{"formula": "Sc3Ru3AsP2", "sg": "P-62m", "xc": "DFT (r2SCAN)", "mean imaginary part of the interband dielectric function from 800 to 2500 nm": 15}
{"formula": "La5Ni2Ge", "sg": "I4/mcm", "xc": "DFT (r2SCAN)", "reflectivity for light of wavelength 450 nm [%]": 57, "reflectivity for light of wavelength 550 nm [%]": 58, "reflectivity for light of wavelength 633 nm [%]": 58, "reflectivity for light of wavelength 650 nm [%]": 58}
{"formula": "CuVS2", "sg": "R3m, no. 160", "xc": "DFT (r2SCAN)", "B/G": 1.61, "longitudinal speed of sound [km s⁻¹]": 5.93, "shear wave velocity [km s⁻¹]": 3.45, "average speed of sound [km s⁻¹]": 3.83, "T_Debye [K]": 459, "κ_min [W/mK]": 1.2}
{"formula": "Sc4MgAgIn2", "sg": "R-3m", "xc": "DFT (r2SCAN)", "number of electrons in occupied 3d states per Sc atom": 1.9, "scandium 3d band centre (filled states only, Fermi level at zero) [eV]": -1.55, "number of electrons in occupied 4d states per Ag atom": 9.7, "silver 4d band centre (filled states only, Fermi level at zero) [eV]": -5.28, "number of electrons in occupied 5s states per In atom": 1.3, "indium 5s band centre (filled states only, Fermi level at zero) [eV]": -6.13}
{"formula": "KCuPuTe3", "sg": "Cmcm, no. 63", "xc": "r2SCAN+rVV10", "VBM-referenced center of mass of the occupied Pu 5f partial DOS [eV]": -1.32, "number of electrons in occupied 5s states per Te atom": 1.7, "VBM-referenced center of mass of the occupied Te 5s partial DOS [eV]": -10.52, "number of electrons in occupied 5p states per Te atom": 4.5, "VBM-referenced center of mass of the occupied Te 5p partial DOS [eV]": -2.07}
{"formula": "ordered ScSb0.5P0.5", "sg": "R-3m, no. 166", "xc": "DFT (r2SCAN)", "DOS at EF with SOC [per eV per atom]": 0.18}
{"formula": "BaSr3Pt", "sg": "Pmn21, no. 31", "xc": "r2SCAN+rVV10", "distance between the nearest strontium and platinum atoms [Å]": 2.95, "distance between the nearest barium and platinum atoms [Å]": 3.02}
{"formula": "YPd2Ga", "sg": "Pnma, no. 62", "xc": "DFT (r2SCAN)", "bulk modulus [GPa]": 119}